MgZn7S7Se in P3m1 | r2SCAN | onset energy of strong light absorption (abs. coeff. 10/μm) 4.021 eV | R at 589 nm 17.96 % | n at 589 nm 2.471 | k (589 nm) 0.000 | n at 193 nm 3.015 | k (193 nm) 2.002